HSE run on PdPt3Si8 [C2/m, No. 12] finished: energy of mixing from PtSi2 and PdSi2 in the Pnnm structure = 0.832 meV/atom